Computed values

PBEsol ΔSCF on r²SCAN geometries gives Cu_Mg in rock-salt magnesium monoxide (charge -1, atom: Mg with 6 O at 2.00 to 2.11 Å, 4.2 Å from the defect) (remark: such values missed their lab check, which had only other elements; the frozen core may make Mg's shifts 10 to 20% too large) a core-level Mg 2p binding-energy shift (relative to the perfect crystal) of -0.55 eV.